## orthorhombic Ga₂SrBa₃ [Pmc2₁, No. 26]
r²SCAN results
energy of formation: -0.30 eV per atom

## erbium aluminum garnet (Er₃Al₅O₁₂)
r²SCAN results
elastic constant (C11): 347 GPa
elastic constant (C12): 118 GPa
elastic constant (C44): 119 GPa

## LiCeGe2 [Pnma]
r²SCAN results
mean Bader basin volume (Li): 3.6 Å³
mean Bader basin volume (Ce): 22.9 Å³
mean Bader basin volume (Ge): 28.7 Å³

## orthorhombic Bi₂Rh₃As [Cmc2₁, No. 36]
r²SCAN results
unscreened plasma energy of free electrons: 2.28 eV
least unscreened plasma energy over polarisations: 1.98 eV
lowest plasmon: 18.03 eV
sunlight absorbed by an opaque piece: 43 %
daylight through a 10 nm film: 20 %
width of hyperbolic range: 0.00 eV